Computed values

Compound	System	Functional	Result
first transition state in the aqueous cleavage of the B-N bond of B(OH)2-NHBH2 (a cluster model of boron nitride) by water	3 further explicit waters, in pure water, associative path; at this point: B-O forms	B3LYP-D4/C-PCM	length of the B–N bond to the leaving group 1.491 Å; imaginary frequency magnitude 181 1/cm; interatomic distance r(B-O) for the developing bond 1.867 Å; bond angle between the attacking and departing groups 101 degrees
gaseous B(NH2)⁺	doublet, cation of: amidoboron	ωB97X-D3(BJ)	B–N distance 1.318 Å
the first intermediate in the aqueous cleavage of the B-N bond of B(OH)2-NHB(NH2)2 (a cluster model of boron nitride) by H3PO4	3 further explicit waters, etchant at 1 mol/L, associative path; at this point: adduct	B3LYP-D4/C-PCM	length of the B–N bond to the leaving group 1.519 Å
first intermediate of B–N bond scission in B(OH)₂-NHSiH₃ (SiBN cluster model) by aqueous OH⁻	3 further explicit waters, etchant at 1 mol/L, associative path; at this point: adduct	B3LYP-D4/C-PCM	length of the B–N bond to the leaving group 1.544 Å
first intermediate in the aqueous cleavage of the B-N bond of B(OH)2-NHB(NH2)2 (a cluster model of boron nitride) by HF2⁻	3 further explicit waters, etchant at 1 mol/L, associative path; at this point: adduct	B3LYP-D4/C-PCM	length of the B–N bond to the leaving group 1.528 Å; new B–F bond length 1.504 Å; new bond–leaving group bond angle 107 degrees
gaseous B(NMe2)	-	PBE0-D3(BJ)	interatomic distance between the central boron atom and the nitrogen atom of the ligand 1.371 Å; intrinsic atomic orbital partial charge on the central boron 0.00 e; q(B) of the central atom from Bader analysis 0.76 e
second transition state in the aqueous cleavage of the B-N bond of B(OH)2-NHB(NH2)2 (a cluster model of boron nitride) by H3PO4	3 further explicit waters, etchant at 1 mol/L, associative path; at this point: H transfer	B3LYP-D4/C-PCM	length of the B–N bond to the leaving group 1.581 Å; imaginary frequency magnitude 906 1/cm
second transition state in the aqueous cleavage of the B-N bond of B(OH)2-NHBH2 (a cluster model of boron nitride) by HF with H3O⁺	3 further explicit waters, etchant at 1 mol/L, its parts already together, associative path; at this point: H transfer	B3LYP-D4/C-PCM	length of the B–N bond to the leaving group 1.505 Å; imaginary frequency magnitude 552 1/cm
first intermediate in the aqueous cleavage of the B-N bond of B(OH)2-NHSiH3 (a cluster model of SiBN) by water	3 further explicit waters, in pure water, associative path; at this point: adduct	B3LYP-D4/C-PCM	length of the B–N bond to the leaving group 1.514 Å
first transition state in the aqueous cleavage of the B-N bond of B(OH)2-NHSiH3 (a cluster model of SiBN) by acid hydrolysis with H3O⁺	3 further explicit waters, etchant at 1 mol/L, associative path; at this point: B-O forms	B3LYP-D4/C-PCM	length of the B–N bond to the leaving group 1.559 Å; imaginary frequency magnitude 129 1/cm; interatomic distance r(B-O) for the developing bond 2.218 Å; bond angle between the attacking and departing groups 90 degrees
transition state 2 of the aqueous-phase B(OH)₂-NHSiH₃ + H₃PO₄ reaction (B–N scission, cluster model of SiBN)	3 further explicit waters, etchant at 1 mol/L, associative path; at this point: B-N breaks	B3LYP-D4/C-PCM	length of the B–N bond to the leaving group 2.329 Å; imaginary frequency magnitude 152 1/cm
the fourth transition state in the aqueous cleavage of the B-N bond of B(OH)2-NHSiH3 (a cluster model of SiBN) by F⁻	3 further explicit waters, etchant at 1 mol/L, associative path; at this point: B-N breaks	B3LYP-D4/C-PCM	length of the B–N bond to the leaving group 2.091 Å; imaginary frequency magnitude 262 1/cm